{"compound": "KCu2S3", "space_group": "Cmcm", "method": "r²SCAN", "net magnetization [μB per atom]": 0.0}
{"compound": "Ag2CdSnSe3S", "space_group": "Cm", "method": "r²SCAN", "net magnetization [μB per atom]": 0.0}
{"compound": "Ce2Ni2Zn", "space_group": "No. 71", "method": "r²SCAN", "net magnetization [μB per atom]": 0.0}
{"compound": "Zr3SiO8", "space_group": "I-42m", "method": "r²SCAN", "net magnetization [μB per atom]": 0.0}
{"compound": "Ca2YO3", "space_group": "No. 71", "method": "r²SCAN", "net magnetization [μB per atom]": 0.0}
{"compound": "Pd2Cu", "space_group": "No. 71", "method": "r²SCAN", "net magnetization [μB per atom]": 0.0}
{"compound": "Bi15Sc16MoS48", "space_group": "No. 146", "method": "r²SCAN", "remark": "the magnetic order is undecided", "net magnetization [μB per atom]": 0.0}
{"compound": "La2CrO6", "space_group": "No. 15", "method": "r²SCAN", "net magnetization [μB per atom]": 0.0}
{"compound": "Sc5Sb4Te", "space_group": "Immm", "method": "r²SCAN", "net magnetization [μB per atom]": 0.0}
{"compound": "CaBe2N2", "space_group": "No. 164", "method": "r²SCAN", "net magnetization [μB per atom]": 0.0}
{"compound": "Sc3Fe3InGa8", "space_group": "No. 221", "method": "r²SCAN", "remark": "the magnetic order is undecided", "net magnetization [μB per atom]": 0.0}
{"compound": "Co8RuGe8Te7", "space_group": "No. 1", "method": "r2SCANh", "net magnetization [μB per atom]": 0.0}
{"compound": "Bi3Te4", "space_group": "R-3m", "method": "rev-vdW-DF2", "net magnetization [μB per atom]": 0.0}
{"compound": "Y7Zr8RuN16", "space_group": "No. 2", "method": "r²SCAN", "net magnetization [μB per atom]": 0.0}
{"compound": "Nd5AgTe4", "space_group": "I4/m", "method": "r²SCAN", "remark": "4f moments left out", "net magnetization [μB per atom]": 0.0}
{"compound": "La2HfSe5", "space_group": "No. 62", "method": "r²SCAN", "net magnetization [μB per atom]": 0.0}
{"compound": "Y6BiS3", "space_group": "No. 11", "method": "r²SCAN", "remark": "the magnetic order is undecided", "net magnetization [μB per atom]": 0.1}
{"compound": "ScCuGe", "space_group": "No. 189", "method": "r²SCAN", "net magnetization [μB per atom]": 0.0}
{"compound": "TiNb4Mo3", "space_group": "No. 99", "method": "r²SCAN", "net magnetization [μB per atom]": 0.0}
{"compound": "MnIn31Sn16Se16", "space_group": "No. 3", "method": "r2SCAN+rVV10", "remark": "the magnetic order is undecided", "net magnetization [μB per atom]": 0.0}
{"compound": "Y16C7SbS8", "space_group": "No. 2", "method": "HSE", "net magnetization [μB per atom]": 0.0}
{"compound": "Na3VO3S", "space_group": "No. 161", "method": "r²SCAN", "net magnetization [μB per atom]": 0.0}
{"compound": "ZrTaS4", "space_group": "No. 10", "method": "r2SCAN+D4", "net magnetization [μB per atom]": 0.0}
{"compound": "hexagonal Mn3Sn", "space_group": "P63/mmc", "method": "r²SCAN", "net magnetization [μB per atom]": 0.0}
{"compound": "LaPtIn", "space_group": "P-62m", "method": "r2SCAN+rVV10", "net magnetization [μB per atom]": 0.0}
{"compound": "Co4Be3Ge", "space_group": "No. 123", "method": "r2SCAN+rVV10", "net magnetization [μB per atom]": 0.0}
{"compound": "Zr3MoC4", "space_group": "No. 221", "method": "r²SCAN", "net magnetization [μB per atom]": 0.0}
{"compound": "LaCu18Sc17O36", "space_group": "No. 164", "method": "r2SCANh", "net magnetization [μB per atom]": 0.0}
{"compound": "FeTiTaO6", "space_group": "P42nm", "method": "r²SCAN", "net magnetization [μB per atom]": 0.0}
{"compound": "Pd2ZnSi", "space_group": "No. 63", "method": "r²SCAN", "net magnetization [μB per atom]": 0.0}
{"compound": "Li2Mn3O7", "space_group": "No. 2", "method": "r2SCAN+U", "remark": "the magnetic order is undecided", "net magnetization [μB per atom]": 0.8}
{"compound": "tetragonal bismuth oxychloride", "method": "r²SCAN", "net magnetization [μB per atom]": 0.0}